Computed values

Within r2SCAN, Ca5TeSe4 (Immm) is found to have a density of 3.902 g/cm³, a mean distance to the nearest neighbour of 2.970 Å, a lattice constant a of 4.253 Å, a lattice constant b of 6.044 Å, a lattice constant c of 21.32 Å and a mean distance from the Ca site to its 6 nearest neighbours of 3.016 Å.

Within r2SCAN, AgZn2GaS4 (#121) is found to have a density of 4.419 g/cm³, a mean distance to the nearest neighbour of 2.328 Å, a lattice constant a of 5.553 Å, a lattice constant c of 10.64 Å and a mean distance from the Zn site to its 4 nearest neighbours of 2.348 Å.

W4AlGe (#97) was studied in r2SCAN, where its density equals 15.20 g/cm³, its mean distance to the nearest neighbour equals 2.567 Å, its lattice constant a equals 6.057 Å, its lattice constant c equals 4.973 Å and its mean distance from the W site to its 15 nearest neighbours equals 2.963 Å.

Sr3InO (Pm-3m) (-1% biaxial strain in the (001) plane) was studied in r2SCAN, where its density equals 4.671 g/cm³, its mean distance to the nearest neighbour equals 2.801 Å, its shortest distance from Sr to its first shell of neighbours equals 2.575 Å, its longest distance from Sr to its first shell of neighbours equals 2.639 Å and its strain normal to the (001) plane equals 1.474 %.

Within r2SCAN, ZnPbAsSb (#9) is found to have a density of 6.562 g/cm³, a mean distance to the nearest neighbour of 2.579 Å, a lattice constant a of 8.736 Å, a lattice constant b of 8.738 Å, a lattice constant c of 7.598 Å and a β of the conventional cell of 125.0 °.

Mo4AlPt3 (#38) was studied in r2SCAN, where its density equals 13.64 g/cm³, its mean distance to the nearest neighbour equals 2.675 Å, its lattice constant a equals 2.733 Å, its lattice constant b equals 8.971 Å, its lattice constant c equals 9.892 Å and its mean distance from the Al site to its 12 nearest neighbours equals 2.785 Å.

Within r2SCAN, NiAuIn2 (#160) is found to have a density of 10.33 g/cm³, a mean distance to the nearest neighbour of 2.646 Å, a lattice constant a of 3.317 Å, a lattice constant c of 24.57 Å and a mean distance from the In site to its 12 nearest neighbours of 3.149 Å.

Ti5Ta (Cmmm) was studied in PBEsol, where its density equals 6.981 g/cm³, its mean distance to the nearest neighbour equals 2.774 Å, its lattice constant a equals 4.516 Å, its lattice constant b equals 13.49 Å, its lattice constant c equals 3.282 Å and its mean distance from the Ta site to its 8 nearest neighbours equals 2.782 Å.

Within r2SCAN, Mo3WN2 (#25) is found to have a density of 11.54 g/cm³, a mean distance to the nearest neighbour of 2.118 Å, a lattice constant a of 2.876 Å, a lattice constant b of 4.191 Å, a lattice constant c of 5.964 Å and a mean distance from Mo to its 2 nearest neighbours of 2.118 Å.

Within r2SCAN, HfZr3Ni2Ga6 (#160) is found to have a density of 8.544 g/cm³, a mean distance to the nearest neighbour of 2.671 Å, a lattice constant a of 5.208 Å, a lattice constant c of 24.52 Å, a mean distance from Hf to its 16 nearest neighbours of 3.046 Å and a mean distance from Zr to its 16 nearest neighbours of 3.049 Å.

Within r2SCAN, TiW2C2 (#71) is found to have a density of 12.44 g/cm³, a mean distance to the nearest neighbour of 2.108 Å, a lattice constant a of 3.016 Å, a lattice constant b of 4.284 Å, a lattice constant c of 9.080 Å and a mean distance from the W site to its 4 nearest neighbours of 2.124 Å.

Within r2SCAN, LiAgIn2Se3Te (#1) is found to have a density of 5.125 g/cm³, a mean distance to the nearest neighbour of 2.613 Å, a lattice constant a of 6.138 Å, a lattice constant b of 6.238 Å, a lattice constant c of 7.384 Å and a mean distance from the In site to its 4 nearest neighbours of 2.656 Å.

manganese mononitride (#189) was studied in r2SCAN, where its density equals 6.023 g/cm³, its mean distance to the nearest neighbour equals 1.904 Å, its lattice constant a equals 4.932 Å, its lattice constant c equals 2.707 Å and its mean distance from the Mn site to its first shell of neighbours equals 2.018 Å.

Zr6MnIn2 (#189) was studied in r2SCAN, where its density equals 7.108 g/cm³, its mean distance to the nearest neighbour equals 2.860 Å, its lattice constant a equals 8.140 Å, its lattice constant c equals 3.387 Å and its mean distance from the Mn site to its 6 nearest neighbours equals 2.604 Å.

Within r2SCAN, NiAs-type magnesium oxide is found to have a density of 3.575 g/cm³, a mean distance to the nearest neighbour of 2.110 Å, a lattice constant a of 2.917 Å, a lattice constant c of 5.081 Å and a mean distance from the O site to its 6 nearest neighbours of 2.110 Å. Measurements on MgO (periclase, Fm-3m) find a density of 3.58 g/cm³ (298 K).

Within r²SCAN+rVV10, silicon telluride (#166) is found to have a density of 5.581 g/cm³, a mean distance to the nearest neighbour of 2.737 Å, a lattice constant a of 3.900 Å, a lattice constant c of 29.74 Å and a mean distance from the Si site to its 6 nearest neighbours of 2.782 Å. As measured, Si2Te3 (hexagonal, P-31c) has a density of 4.53 g/cm³ (X-ray).

Within rev-vdW-DF2, antimony selenobromide (#186) is found to have a density of 5.157 g/cm³, a mean distance to the nearest neighbour of 2.876 Å, a lattice constant a of 4.041 Å, a lattice constant c of 12.78 Å and a mean distance from the Br site to its 3 nearest neighbours of 3.032 Å. As measured, SbSeBr (Pnma) has a density of 5.57 g/cm³ (298 K, X-ray).

Within r2SCAN, Zn2AlBiO6 (R3) is found to have a density of 7.200 g/cm³, a mean distance to the nearest neighbour of 1.955 Å, a lattice constant a of 5.188 Å, a lattice constant c of 13.74 Å and a mean distance from the Zn site to its 6 nearest neighbours of 2.148 Å.

Zr2GaC (P63/mmc) was studied in r2SCAN, where its density equals 6.446 g/cm³, its mean distance to the nearest neighbour equals 2.471 Å, its lattice constant a equals 3.332 Å, its lattice constant c equals 14.16 Å and its shortest distance from Ga to another atom equals 2.979 Å.

Within r2SCAN, indium antimonate (#14) is found to have a density of 6.809 g/cm³, a mean distance to the nearest neighbour of 2.000 Å, a lattice constant a of 5.756 Å, a lattice constant b of 4.801 Å, a lattice constant c of 5.692 Å and a β of the conventional cell of 111.2 °. In the lab, InSbO4 (tetragonal, P42/mnm) shows a density of 6.89 g/cm³ (calculated from lattice parameters).

ZrTi2Ag3Zn3In3 (#35) was studied in PBEsol, where its density equals 8.375 g/cm³, its mean distance to the nearest neighbour equals 2.762 Å, its lattice constant a equals 4.250 Å, its lattice constant b equals 12.79 Å, its lattice constant c equals 7.667 Å and its mean distance from Ti to its 12 nearest neighbours equals 2.928 Å.

AgInTeSe (P1) was studied in PBEsol, where its density equals 7.452 g/cm³, its mean distance to the nearest neighbour equals 2.774 Å, its lattice constant a equals 7.051 Å, its lattice constant b equals 7.061 Å, its lattice constant c equals 7.078 Å and its mean distance from Se to its 6 nearest neighbours equals 2.831 Å.

Within r2SCAN, Ni3Pb (#221) is found to have a density of 11.94 g/cm³, a mean distance to the nearest neighbour of 2.661 Å, a lattice constant a of 3.764 Å and a mean distance from the Ni site to its 12 nearest neighbours of 2.661 Å.

Nb3VC2N2 (#166) was studied in r2SCAN, where its density equals 7.556 g/cm³, its mean distance to the nearest neighbour equals 2.168 Å, its lattice constant a equals 3.104 Å, its lattice constant c equals 30.17 Å and its mean distance from the Nb site to its 6 nearest neighbours equals 2.215 Å.